First-principles data

Crystal  Space group  Theory  Result
Al₃CuNiRu  Cmcm  DFT-r2SCAN  formation energy -0.38 eV per atom
GaZn₃Ni₃Sb  Amm2  DFT-PBEsol  longest distance from Ga to its first shell of neighbours 2.884 Å